Simulation summary

formula; symmetry; method; remark; result
ErIrGe2(103) slab; Immm, orthorhombic; DFT-r2SCAN; -; specific surface energy 1.20 J m⁻²
LaZr4N5; I4/m, tetragonal; DFT-r2SCAN; -; "G-modulus 129 GPa; Young's modulus 324 GPa"
Ni3(AsO4)2; Cmce; Meep, on r2SCAN+U with the gap of HSE06; -; "ER of the wire-grid polarizer (WGP) at 248 nm 1.3 dB; wire-grid polarizer transmittance at 248 nm 96 %"
TbHg2; P6/mmm, hexagonal; r2SCAN+D4; "4f moments left out; the magnetic order is undecided"; "largest atomic magnetic moment 0.12 μ_B; Js 0.04 T; absolute value of the spin polarization at EF 23 %"